Q: What does PBEsol (partly with r2SCAN force constants) + T-matrix and Boltzmann transport give for the point defect Sb_Ga in α-Ga2O3 in #167 (neutral defects, 1 × 10²⁰ cm⁻³, directionally averaged) (remark: the same calculation in r2SCAN missed its lab check)?
A: The κ_ph at T = 200 K is 20.5 W/(m·K), the κ_ph at T = 400 K is 9.71 W/(m·K) and the κ_ph at T = 600 K is 6.57 W/(m·K).

Q: What does PBE0-D3(BJ)//ωB97X-D3(BJ) give for the gas-phase dissociation AlMe(AsH3) → Al(AsH3) + CH3 (remark: not checked against measurements)?
A: The bond dissociation energy (BDE) at 0 K is 2.74 eV.

Task: estimate the G0W0@r2SCAN + r2SCAN relaxation energies result for the point defect Na_i in ZrSiO4 in #141 (remark: a lower state may be missing; the host's gap may be too narrow; the carriers probably lie mostly on the host's atoms; not converged with the cell's size; not checked against measurements).
Answer: trap level E_t − E_v (1+/0) 6.23 eV

Q: What does r2SCAN+rVV10 give for a vacuum-separated Hf0.5Zr0.5O2 (011) slab containing 8 cation planes and constructed from the non-centrosymmetric orthorhombic structure (space group Pca2_1) (polar axis c, Hf and Zr in alternate planes, with 1 × (O replaced by N on the positive face and O replaced by F on the negative face) per 37 Å² cell) (remark: not checked against measurements; the k-mesh can miss a band edge)?
A: The electron affinity from the bulk CBM at the positive polar surface is 1.80 eV and the χ (bulk CBM, P⁻ surface) is 1.98 eV.

Task: estimate the RPBE//r2SCAN+rVV10 result for the reaction Hf* + 4 F* + 3 SiH4(g) → Hf vacancy + HfH3F(g) + 3 SiH3F(g) at a top Hf atom (originally bonded to 6 F) on glassy HfF4 (periodic surface cell, 1.39 nm² in area) (remark: r2SCAN+rVV10 missed its lab check on which materials etch; one site of one small amorphous model).
Answer: overall energy of reaction per atom etched 4.28 eV

Task: estimate the PBEsol + Landauer transport result for interstitial C at the asymmetric 52.2° grain boundary (3 -4 0)/(2 -11 10) (Σ75) in fcc Rh (site ranked 2 of 141 from the most stable by a learned potential, 0.92 solute atoms per nm²) (remark: the same calculation in r2SCAN missed its lab check on pure metals' clean boundaries).
Answer: RA_doped − RA_clean 0.019 fΩ m², area-normalized resistance 0.442 fΩ m², 1 − T̄ for electrons incident from the (3 -4 0) grain (T̄ = mean transmission probability) 50.8 %, 1 − T̄ for electrons incident from the (2 -11 10) grain (T̄ = mean transmission probability) 50.3 % and Landauer conductance per unit area 1.144 ×10¹⁵ S/m²

Task: estimate the rev-vdW-DF2//r2SCAN+rVV10 result for tricarbonyl(trimethylenemethane)ruthenium adsorbed on a full inhibitor layer of 1,3-dimethylimidazol-2-ylidene (bound by IMe → C5H7N2* + ½ H2; 3.8 per nm²), less one molecule per cell, on bare Ru(0001) (1.57 nm² cell) (remark: not checked against measurements; the adsorbed precursor has a lower state, perhaps behind a barrier).
Answer: E_ads of the molecule (negative = bound) -0.70 eV

Task: estimate the detailed balance with unit sticking on rev-vdW-DF2 result for RuCl4 adsorbed on the Al-terminated RuAl(100) surface (remark: this method missed its lab check on binding energies).
Answer: log10 k_des (s⁻¹) at 200 °C -53.9, log10 k_des (s⁻¹) at 300 °C -41.4 and log10 k_des (s⁻¹) at 400 °C -32.6